Task: estimate the r2SCAN+U result for tetragonal LaNiO2 (P4/mmm).
Answer: La root mean square displacement (1D RMSD) at 298 K 0.076 Å, Ni root mean square displacement (1D RMSD) at 298 K 0.077 Å and O root mean square displacement (1D RMSD) at 298 K 0.088 Å